Computed values

r²SCAN gives Zr₂S (#194) (uniaxial [0001] strain of +1.5%, laterally clamped) (remark: without LO-TO splitting) a highest Γ-point phonon frequency of 305 cm^-1. GGA-PBEsol gives W2AlNi (Pmm2) (remark: without LO-TO splitting) a highest Γ-point phonon frequency of 366 cm^-1. HSE gives Pt2Mo-type MoNi2 (Immm) (-4.5% biaxial strain in the (001) plane) (remark: without LO-TO splitting) a highest Γ-point phonon frequency of 301 cm^-1. GGA-PBEsol gives PbGe (#44) (remark: without LO-TO splitting) a highest Γ-point phonon frequency of 234 cm^-1. PET-OMat-S (machine-learned potential) predicts that NiAs-type PtSn (remark: without LO-TO splitting) has a highest Γ-point phonon frequency of 180 cm^-1. PET-MAD-S 1.6 (machine-learned potential) predicts that V₃PdN (#221) (remark: without LO-TO splitting) has a highest Γ-point phonon frequency of 743 cm^-1. PET-MAD-S 1.6+D3(BJ) (machine-learned potential) gives RbIrS2 (R-3m) (remark: without LO-TO splitting) a highest Γ-point phonon frequency of 337 cm^-1. GGA-PBEsol gives La₂ScSnN (#123) (remark: without LO-TO splitting) a highest Γ-point phonon frequency of 355 cm^-1.